Calculated properties

reduced-density amorphous InGaZnO4 (ρ = 5.53 g cm⁻³), Zn atom (with a share of the trapped electrons; neighbours O at 1.96, 2.06 and 2.12 Å; nearest metal Ga at 2.55 Å; 1.65 Å from the defect) at an O vacancy (charge 0; the missing O was bonded to 2 In, 1 Ga and 1 Zn; nearest metals Ga at 1.4 Å, Zn at 1.6 Å, In at 2.5 Å, In at 2.9 Å and Ga at 3.1 Å) by r²SCAN (remark: not checked against measurements; a learned potential made the glass; with the core hole its sign may differ) => initial-state Zn 1s binding-energy shift (relative to its element's mean in the defect-free film) 0.62 eV, initial-state Zn 1s binding-energy shift (relative to the same atom without the defect) 0.59 eV